DD-r2SCANH gives Y replacing Sc (site 1 of 2) in orthorhombic S3Sc2 [#70] (site fraction 1/16) a computed largest gap near EF of 2.239 eV and a computed occupied-unoccupied gap of 2.239 eV. Experimentally, undoped S3Sc2 (Fddd) has a band gap of 2.8 eV. vdW-DF3-opt2 predicts that the neutral H interstitial in orthorhombic MgO [#72] (48-atom host supercell) has a computed largest gap near EF of 2.801 eV and a computed occupied-unoccupied gap of 0.000 eV. Experiment gives undoped MgO (rocksalt, Fm-3m) a band gap of 7.5 eV (approximate value). r²SCAN gives As substituting for P (site 4 of 4) in In2GaBP4 [Pm] (1 in 16) a computed largest gap near EF of 0.513 eV and a computed occupied-unoccupied gap of 0.513 eV. PBE0-1/3 gives the neutral Mg vacancy (site 3 of 3) in tetragonal CaMg6O8V [#123] (32-atom host supercell) a computed largest gap near EF of 5.027 eV, a computed occupied-unoccupied gap of 5.027 eV, a total magnetic moment per cell of 4 μ_B and a highest spin magnetic moment among all atomic sites of 1.635 μ_B.